Calculations on Ca₂CdAs₂ [No. 36] with r2SCAN+rVV10 and r2SCAN yield a Raman shift of the strongest line of 103 1/cm, a percentage contribution of the strongest mode to the total integrated Raman intensity of 16, a Raman scattering efficiency of the most intense mode of 780 ×10⁻⁹ per cm per sr, a total Raman scattering efficiency of 4800 ×10⁻⁹ per cm per sr and an average electronic permittivity εel of 9.22.

With HSE06 + SOC, we obtain for ordered Mg₀.₅Hg₀.₅Se [No. 156] an undoped a-axis Seebeck coefficient at 600 K of -590 μV K⁻¹, an undoped a-axis Seebeck coefficient at 900 K of -404 μV K⁻¹, a Seebeck tensor component Scc at 600 K without doping of -863 μV K⁻¹ and a Seebeck tensor component Scc at 900 K without doping of -591 μV K⁻¹.